First-principles data

Task: estimate the r2SCAN meta-GGA result for an In atom (bonded to 4 O; to 5 O without the defect; 2.36 Å from the defect) at an O vacancy holding one H (charge -1; as H on metal; the missing O was bonded to 2 In and 2 Ga; nearest metals Ga at 2.1 Å, In at 2.4 Å, Ga at 2.4 Å, In at 2.8 Å and In at 3.2 Å) in a-InGaZnO4 cooled at a rate of 270 × 10¹² K/s (remark: not checked against measurements; a learned potential made the glass; it may ionize in a larger cell; metals trap two of the electrons, and in HSE06 such forms are almost never as stable as charge +1; includes a lasting rearrangement of the glass; without the cell's charged background, about 0.2 eV higher per unit of positive charge; with the core hole its sign may differ).
Answer: initial-state chemical shift of the In 1s binding energy from its mean in the defect-free film 0.43 eV and In 1s binding energy shift in the initial-state approximation, relative to the same atom without the defect 0.24 eV